Simulation summary

DFT (PBEsol) predicts that the (110) surface plane of tetragonal HfZr3NbN5 in I4mm (thickness t = 6.8 Å) has a computed band gap of 0.00 eV.
DFT (PBEsol) predicts that the (11-20) surface of SrAg2Te2 in P-3m1 (13.9 Å film) has a computed band gap of 1.14 eV.
HISS gives rhombohedral Ni3AuBi8 in R-3 a computed band gap of 0.00 eV.
HISS gives the (100) surface plane of tetragonal LiBaBi in P4/nmm (thickness t = 10.0 Å) a computed band gap of 1.04 eV.
rVV10 gives a two-dimensional structure of trigonal Nb2CSSe in P3m1 (2 ML) a computed band gap of 0.00 eV.
DFT (PBEsol) predicts that the (100) surface plane of monoclinic ZrTi4Ir in C2/m (thickness t = 16.1 Å) has a computed band gap of 0.00 eV.
DFT (PBEsol) predicts that Sc3WHf3N8 in R-3m has a computed band gap of 0.00 eV.
DFT-LDA gives tetragonal Mo2CrWMn2Al2 in P-4m2 a computed band gap of 0.00 eV.
HSE06 hybrid DFT predicts that the (11-20) surface plane of rhombohedral CsSrBr3 in R3c (thickness t = 12.5 Å) has a computed band gap of 5.29 eV.
HSE06 hybrid DFT gives the (110) surface plane of tetragonal GeSi3 in I-42d (7.8 Å thick hydrogen-passivated film) a computed band gap of 1.82 eV.
HSE06 hybrid DFT predicts that diamond cubic Si in Fd-3m has a computed band gap of 1.13 eV. Measurements on Si (Fd-3m) find a band gap of 1.1 eV (bulk).
HSE06 hybrid DFT gives the (001) surface plane of orthorhombic CaSn2Te3 in Immm (thickness t = 13.4 Å) a computed band gap of 0.56 eV.
HSE12s predicts that the (010) surface plane of orthorhombic TaNbW6 in Imm2 (thickness t = 11.2 Å) has a computed band gap of 0.00 eV.
r2SCAN+rVV10 gives the (11-20) surface plane of hexagonal CaCuAs in P-6m2 (thickness t = 10.2 Å) a computed band gap of 0.00 eV.
BLYP predicts that the (110) surface plane of tetragonal RuIr2Co in P4/mmm (thickness t = 7.5 Å) has a computed band gap of 0.00 eV.
HISS predicts that monoclinic Ge2ZrF8 in C2/m has a computed band gap of 6.31 eV.
HSE06 hybrid DFT predicts that the (100) surface plane of tetragonal Rh3CuGa4 in I4/mmm (thickness t = 6.0 Å) has a computed band gap of 0.00 eV.
HSE03 predicts that the (110) surface plane of monoclinic Na2Tl3Br5 in C2/m (thickness t = 8.4 Å) has a computed band gap of 3.73 eV.
HSE06 hybrid DFT predicts that monoclinic Pb6STe4Se in Cm (remark: doubtful: the cells may differ in a second way, such as a distortion that only some of them made, so their differences needn't come from the stated change) has a computed band gap of 1.11 eV.
HISS gives the (100) surface plane of tetragonal CaScTiPt2 in I-4m2 (thickness t = 10.9 Å) a computed band gap of 0.00 eV.
HSE06 hybrid DFT gives tetragonal Y2CdZnAs2O2 in P-4m2 a computed band gap of 1.77 eV.
HSE06 hybrid DFT gives the (10-10) surface plane of trigonal V2W7 in P-3m1 (thickness t = 3.8 Å) a computed band gap of 0.00 eV.
HISS gives the (100) surface plane of tetragonal NbNiSi2 in P4/nmm (thickness t = 3.5 Å) a computed band gap of 0.00 eV.
rVV10 predicts that monoclinic VSnPtSe6 in Cm has a computed band gap of 0.00 eV.
HSE06 hybrid DFT gives hexagonal TiFeAs in P-62m a computed band gap of 0.00 eV.
HSE06 hybrid DFT gives the (100) surface plane of monoclinic VTaC2 in C2/m (thickness t = 12.9 Å) a computed band gap of 0.00 eV.
r2SCAN meta-GGA predicts that tetragonal IrNiCuAl3 in P4mm has a computed band gap of 0.00 eV.
HSE12s gives the (100) surface plane of tetragonal SrCaSb in I4/mmm (thickness t = 4.8 Å) a computed band gap of 0.40 eV.
DFT (PBEsol) predicts that the (010) surface plane of monoclinic Li2TaO3 in C2/m (thickness t = 8.8 Å) has a computed band gap of 1.04 eV.
r2SCAN meta-GGA predicts that monoclinic La2CeSn3Bi6 in C2/m has a computed band gap of 0.00 eV.
HISS predicts that tetragonal PuOF in P4/nmm (remark: doubtful) has a computed band gap of 3.05 eV.
DFT (PBEsol) predicts that the (001) surface plane of orthorhombic Zr6NO2 in Pnnm (thickness t = 19.4 Å) has a computed band gap of 0.00 eV.